Calculated properties

We ran PBE+D2 on Sn2Ge2S7Se (No. 156) and found that its computed bandgap is 0.00 eV.
We ran MACE-MPA-0+D3(BJ) (machine-learned potential) on magnesium orthogermanate (No. 122) and found that its elastic stiffness c44 is 61.93 GPa and its Poisson's ratio (Hill) is 0.306.
When Co2NiSi6 (No. 164) is calculated with PBE, the V/N is 13.0 Å^3/atom.
When the point defect Si_B in Al3BN4 (No. 36) (site fraction 1/8) is calculated with PBEsol (remark: doubtful: it includes the strain energy of another functional's geometry), the substitution energy E_sub is 0.78 eV.